Ta3Ge (#82), r2SCAN-relaxed structure by HSE06 + Boltzmann transport with a constant mean free path (remark: not checked against measurements) => three-axis-averaged transverse orbital Δρ/ρ(0) at Bℓ = 100 T nm (ℓ the mean free path) 4.5 %, three-axis-averaged transverse orbital Δρ/ρ(0) at Bℓ = 1000 T nm (ℓ the mean free path) 120 %, orbital Δρ∥/ρ0 averaged over three axes at Bℓ = 100 T·nm 1.4 %, orbital Δρ∥/ρ0 averaged over three axes at Bℓ = 1000 T·nm 23 %
LiPdIn2 (Fm-3m), r2SCAN structure by HSE06 + Boltzmann transport with a constant mean free path (remark: not checked against measurements) => three-axis-averaged transverse orbital Δρ/ρ(0) at Bℓ = 100 T nm (ℓ the mean free path) 0.72 %, three-axis-averaged transverse orbital Δρ/ρ(0) at Bℓ = 1000 T nm (ℓ the mean free path) 22 %, orbital Δρ∥/ρ0 averaged over three axes at Bℓ = 100 T·nm 0.45 %, orbital Δρ∥/ρ0 averaged over three axes at Bℓ = 1000 T·nm 16 %
BaCu4As2 (R-3m), r2SCAN structure by LAK + Boltzmann transport with a constant mean free path (remark: not checked against measurements) => three-axis-averaged transverse orbital Δρ/ρ(0) at Bℓ = 100 T nm (ℓ the mean free path) 1.0 %, three-axis-averaged transverse orbital Δρ/ρ(0) at Bℓ = 1000 T nm (ℓ the mean free path) 41 %, orbital Δρ∥/ρ0 averaged over three axes at Bℓ = 100 T·nm 0.41 %, orbital Δρ∥/ρ0 averaged over three axes at Bℓ = 1000 T·nm 13 %
HfCu2P2 (#164), r2SCAN-relaxed structure by r²SCAN with spin–orbit coupling + Boltzmann transport with a constant mean free path (remark: not checked against measurements) => three-axis-averaged transverse orbital Δρ/ρ(0) at Bℓ = 100 T nm (ℓ the mean free path) 2.4 %, three-axis-averaged transverse orbital Δρ/ρ(0) at Bℓ = 1000 T nm (ℓ the mean free path) 91 %, orbital Δρ∥/ρ0 averaged over three axes at Bℓ = 100 T·nm 0.89 %, orbital Δρ∥/ρ0 averaged over three axes at Bℓ = 1000 T·nm 27 %
Ca2Cu (#62), after r2SCAN structural relaxation, unit cell with b < a < c by LAK + Boltzmann transport with a constant mean free path (remark: not checked against measurements; without dispersion, so weakly bound layers or chains may lie too far apart) => three-axis-averaged transverse orbital Δρ/ρ(0) at Bℓ = 100 T nm (ℓ the mean free path) 4.8 %, three-axis-averaged transverse orbital Δρ/ρ(0) at Bℓ = 1000 T nm (ℓ the mean free path) 97 %, orbital Δρ∥/ρ0 averaged over three axes at Bℓ = 100 T·nm 2.2 %, orbital Δρ∥/ρ0 averaged over three axes at Bℓ = 1000 T·nm 34 %
KAu3Sn3 (Pmmn), r2SCAN structure, axes a < b < c by LAK + Boltzmann transport with a constant mean free path (remark: not checked against measurements) => three-axis-averaged transverse orbital Δρ/ρ(0) at Bℓ = 100 T nm (ℓ the mean free path) 2.8 %, three-axis-averaged transverse orbital Δρ/ρ(0) at Bℓ = 1000 T nm (ℓ the mean free path) 60 %, orbital Δρ∥/ρ0 averaged over three axes at Bℓ = 100 T·nm 1.5 %, orbital Δρ∥/ρ0 averaged over three axes at Bℓ = 1000 T·nm 26 %
post-perovskite NaIrO3, at the r2SCAN equilibrium geometry, lattice constants ordered a < c < b by LAK + Boltzmann transport with a constant mean free path (remark: not checked against measurements) => three-axis-averaged transverse orbital Δρ/ρ(0) at Bℓ = 100 T nm (ℓ the mean free path) 1.2 %, three-axis-averaged transverse orbital Δρ/ρ(0) at Bℓ = 1000 T nm (ℓ the mean free path) 32 %, orbital Δρ∥/ρ0 averaged over three axes at Bℓ = 100 T·nm 0.85 %, orbital Δρ∥/ρ0 averaged over three axes at Bℓ = 1000 T·nm 18 %
C15 LaNi2 (Fd-3m), r2SCAN structure by r²SCAN + Boltzmann transport with a constant mean free path (remark: not checked against measurements) => three-axis-averaged transverse orbital Δρ/ρ(0) at Bℓ = 100 T nm (ℓ the mean free path) 0.53 %, three-axis-averaged transverse orbital Δρ/ρ(0) at Bℓ = 1000 T nm (ℓ the mean free path) 33 %, orbital Δρ∥/ρ0 averaged over three axes at Bℓ = 100 T·nm 0.11 %, orbital Δρ∥/ρ0 averaged over three axes at Bℓ = 1000 T·nm 3.3 %
YRhSn (P-62m), r2SCAN structure by LAK + Boltzmann transport with a constant mean free path (remark: not checked against measurements) => three-axis-averaged transverse orbital Δρ/ρ(0) at Bℓ = 100 T nm (ℓ the mean free path) 1.2 %, three-axis-averaged transverse orbital Δρ/ρ(0) at Bℓ = 1000 T nm (ℓ the mean free path) 33 %, orbital Δρ∥/ρ0 averaged over three axes at Bℓ = 100 T·nm 0.49 %, orbital Δρ∥/ρ0 averaged over three axes at Bℓ = 1000 T·nm 11 %
SrPt2Cd4 (#136), r2SCAN-relaxed structure by HSE06 + Boltzmann transport with a constant mean free path (remark: not checked against measurements) => three-axis-averaged transverse orbital Δρ/ρ(0) at Bℓ = 100 T nm (ℓ the mean free path) 4.5 %, three-axis-averaged transverse orbital Δρ/ρ(0) at Bℓ = 1000 T nm (ℓ the mean free path) 77 %, orbital Δρ∥/ρ0 averaged over three axes at Bℓ = 100 T·nm 1.7 %, orbital Δρ∥/ρ0 averaged over three axes at Bℓ = 1000 T·nm 25 %
cubic Laves phase TaBe2, r2SCAN-relaxed structure by r²SCAN + Boltzmann transport with a constant mean free path (remark: not checked against measurements) => three-axis-averaged transverse orbital Δρ/ρ(0) at Bℓ = 100 T nm (ℓ the mean free path) 0.88 %, three-axis-averaged transverse orbital Δρ/ρ(0) at Bℓ = 1000 T nm (ℓ the mean free path) 37 %, orbital Δρ∥/ρ0 averaged over three axes at Bℓ = 100 T·nm 0.47 %, orbital Δρ∥/ρ0 averaged over three axes at Bℓ = 1000 T·nm 12 %
Ba2BiSb2 (#71), r2SCAN-relaxed structure, a < b < c by PBEsol + Boltzmann transport with a constant mean free path (remark: not checked against measurements; without dispersion, so weakly bound layers or chains may lie too far apart) => three-axis-averaged transverse orbital Δρ/ρ(0) at Bℓ = 100 T nm (ℓ the mean free path) 2.3 %, three-axis-averaged transverse orbital Δρ/ρ(0) at Bℓ = 1000 T nm (ℓ the mean free path) 44 %, orbital Δρ∥/ρ0 averaged over three axes at Bℓ = 100 T·nm 1.3 %, orbital Δρ∥/ρ0 averaged over three axes at Bℓ = 1000 T·nm 21 %